Computed values

1. Y-substituted wurtzite Al0.83Sc0.17N (12.5% cation-site substitution), cell and ions relaxed to zero stress, single Al34Sc8Y6N48 SQS cell: HSE06 hybrid DFT static permittivity perpendicular to c (at fixed strain) 9.41, static permittivity along c (at fixed strain) 12.68
2. wurtzite-structure AlN containing 12.5 at.% indium and 12.5 at.% lanthanum relative to total cations, cell and ions relaxed to zero stress, single Al36In6La6N48 SQS cell: DFT-LDA static permittivity perpendicular to c (at fixed strain) 11.41, static permittivity along c (at fixed strain) 13.67
3. wurtzite GaN with La on 33.3% of the cation sites, (0001) film at +3% biaxial strain, one quasi-random Ga32La16N48 cell: r2SCAN meta-GGA (remark: not checked against measurements) static permittivity perpendicular to c (at fixed strain) 21.80, static permittivity along c (at fixed strain) 21.54
4. Gd-substituted wurtzite Al0.67Sc0.33N (2.08% cation-site substitution), cell and ions relaxed to zero stress, single Al31Sc16GdN48 SQS cell: HSE06 hybrid DFT static permittivity perpendicular to c (at fixed strain) 9.42, static permittivity along c (at fixed strain) 12.96
5. wurtzite-structure GaN containing 8.33 at.% zinc and 8.33 at.% germanium relative to total cations, cell and ions relaxed to zero stress, single Ga40Zn4Ge4N48 SQS cell: DFT (PBEsol) (remark: not checked against measurements) static permittivity perpendicular to c (at fixed strain) 10.49, static permittivity along c (at fixed strain) 11.71
6. Al-substituted wurtzite Ga0.75Sc0.25N (50% cation-site substitution), cell and ions relaxed to zero stress, single Al24Sc12Ga12N48 SQS cell: HSE06 hybrid DFT (remark: not checked against measurements) static permittivity perpendicular to c (at fixed strain) 9.28, static permittivity along c (at fixed strain) 12.01
7. Lu-substituted wurtzite Al0.67Sc0.33N (16.7% cation-site substitution), cell and ions relaxed to zero stress, single Al24Sc16Lu8N48 SQS cell: r2SCAN+rVV10 static permittivity perpendicular to c (at fixed strain) 10.10, static permittivity along c (at fixed strain) 15.43
8. wurtzite AlN doped with 25% Y on the cation sites, with the dopants aligned in continuous columns along the c axis, variable-cell relaxation to zero stress, Al36Y12N48 supercell: DFT-LDA static permittivity perpendicular to c (at fixed strain) 10.46, static permittivity along c (at fixed strain) 12.34
9. Y-substituted wurtzite AlN (16.7% cation-site substitution), (0001) film, ε_xx = ε_yy = +1%, single SQS cell (Al40Y8N48): DFT-LDA (remark: not checked against measurements) static permittivity perpendicular to c (at fixed strain) 9.61, static permittivity along c (at fixed strain) 12.20
10. Gd-substituted wurtzite GaN (8.33% cation-site substitution), (0001) film, ε_xx = ε_yy = -1%, single SQS cell (Ga44Gd4N48): DFT (PBEsol) (remark: not checked against measurements) static permittivity perpendicular to c (at fixed strain) 10.54, static permittivity along c (at fixed strain) 12.05
11. wurtzite-structure GaN containing 4.17 at.% magnesium and 4.17 at.% germanium relative to total cations, cell and ions relaxed to zero stress, single Ga44Mg2Ge2N48 SQS cell: DFT (PBEsol) (remark: not checked against measurements) static permittivity perpendicular to c (at fixed strain) 10.12, static permittivity along c (at fixed strain) 11.19
12. wurtzite ZnO with Cd on 25% of the cation sites, (0001) film at +3% biaxial strain, one quasi-random Zn36Cd12O48 cell: r2SCAN+rVV10 (remark: not checked against measurements) static permittivity perpendicular to c (at fixed strain) 10.16, static permittivity along c (at fixed strain) 11.71
13. wurtzite-structure Al0.75Sc0.25N containing 4.17 at.% zinc and 4.17 at.% zirconium relative to total cations, cell and ions relaxed to zero stress, single Al32Sc12Zr2Zn2N48 SQS cell: r2SCAN meta-GGA static permittivity perpendicular to c (at fixed strain) 9.61, static permittivity along c (at fixed strain) 12.96
14. B-substituted wurtzite Al0.67Sc0.33N (8.33% cation-site substitution), (0001) film, ε_xx = ε_yy = +3%, single SQS cell (Al28Sc16B4N48): r2SCAN meta-GGA (remark: not checked against measurements) static permittivity perpendicular to c (at fixed strain) 10.66, static permittivity along c (at fixed strain) 18.54
15. Lu-substituted wurtzite GaN (8.33% cation-site substitution), (0001) film, ε_xx = ε_yy = +3%, single SQS cell (Ga44Lu4N48): r2SCAN+rVV10 (remark: not checked against measurements) static permittivity perpendicular to c (at fixed strain) 10.83, static permittivity along c (at fixed strain) 11.90
16. wurtzite GaN with Li on 8.33% of the cation sites and Hf on 16.7% of the cation sites, stress-free, one quasi-random Ga36Hf8Li4N48 cell: DFT-LDA (remark: not checked against measurements) static permittivity perpendicular to c (at fixed strain) 10.71, static permittivity along c (at fixed strain) 12.76
17. La-substituted wurtzite GaN (16.7% cation-site substitution), (0001) film, ε_xx = ε_yy = -2%, single SQS cell (Ga40La8N48): r2SCAN meta-GGA (remark: not checked against measurements) static permittivity perpendicular to c (at fixed strain) 12.38, static permittivity along c (at fixed strain) 14.32
18. wurtzite-structure ZnO containing 25 at.% lithium and 25 at.% aluminum relative to total cations, cell and ions relaxed to zero stress, single Zn24Li12Al12O48 SQS cell: HSE06 hybrid DFT (remark: not checked against measurements) static permittivity perpendicular to c (at fixed strain) 8.23, static permittivity along c (at fixed strain) 8.69
19. wurtzite Al0.67Sc0.33N with Zn on 4.17% of the cation sites and Ti on 4.17% of the cation sites, stress-free, one quasi-random Al28Sc16Ti2Zn2N48 cell: r2SCAN+rVV10 static permittivity perpendicular to c (at fixed strain) 9.87, static permittivity along c (at fixed strain) 14.11
20. wurtzite-structure AlN containing 25 at.% magnesium and 12.5 at.% tantalum relative to total cations, (0001) film, ε_xx = ε_yy = +1%, single SQS cell (Al30Mg12Ta6N48): DFT-LDA (remark: not checked against measurements) static permittivity perpendicular to c (at fixed strain) 9.40, static permittivity along c (at fixed strain) 12.58
21. Sc-substituted wurtzite AlN (16.7% cation-site substitution), (0001) film, ε_xx = ε_yy = +2%, single SQS cell (Al40Sc8N48): DFT (PBEsol) (remark: not checked against measurements) static permittivity perpendicular to c (at fixed strain) 9.46, static permittivity along c (at fixed strain) 12.88
22. wurtzite Al0.75Sc0.25N:Zr with 6.25% cation-site substitution and 2.08% of cation sites vacant for charge compensation, (0001) film, ε_xx = ε_yy = +2%, single SQS cell (Al32Sc12Zr3N48): r2SCAN+rVV10 (remark: not checked against measurements) static permittivity perpendicular to c (at fixed strain) 9.96, static permittivity along c (at fixed strain) 16.71
23. Lu-substituted wurtzite GaN (16.7% cation-site substitution), (0001) film, ε_xx = ε_yy = +3%, single SQS cell (Ga40Lu8N48): r2SCAN meta-GGA (remark: not checked against measurements) static permittivity perpendicular to c (at fixed strain) 11.11, static permittivity along c (at fixed strain) 12.95
24. wurtzite AlN with Zr on 6.25% of the cation sites and compensating vacancies on 2.08% of the cation sites, (0001) film at 0% biaxial strain, one quasi-random Al44Zr3N48 cell: r2SCAN+rVV10 (remark: not checked against measurements) static permittivity perpendicular to c (at fixed strain) 8.35, static permittivity along c (at fixed strain) 11.67